{"formula": "Ta2O5", "sg": "Cmmm, no. 65", "case": "(010) face, 6.5-Å-thick slab", "xc": "PBEsol", "VBM depth below vacuum [eV]": 5.6}
{"formula": "CsCdBr3", "sg": "P6_3/mmc, no. 194", "case": "(10-10) face, 19.8-Å-thick slab", "xc": "PBEsol", "VBM depth below vacuum [eV]": 5.7}
{"formula": "SrFI", "case": "sheet", "xc": "PBE+D3(BJ)", "VBM depth below vacuum [eV]": 6.7}
{"formula": "Mo3Se5Te", "sg": "Cm, no. 8", "case": "2D sheet, N = 2 layers", "xc": "optB86b-vdW", "remark": "doubtful", "VBM depth below vacuum [eV]": 4.9}
{"formula": "Ge2Sb4SeSTe6", "case": "2D sheet", "xc": "PBEsol", "remark": "doubtful", "VBM depth below vacuum [eV]": 4.4}
{"formula": "orthorhombic Bi2Se3", "sg": "Pnma, no. 62", "case": "(100) face, 5.8-Å-thick slab", "xc": "optB86b-vdW", "VBM depth below vacuum [eV]": 5.7}
{"formula": "Ga3P2As", "sg": "P3m1, no. 156", "case": "(11-20) face, 3.9-Å-thick slab", "xc": "HSE06@PBE", "VBM depth below vacuum [eV]": 5.9}
{"formula": "I-Cu2WS4", "case": "2D sheet, N = 3 layers", "xc": "HSE06", "VBM depth below vacuum [eV]": 6.5}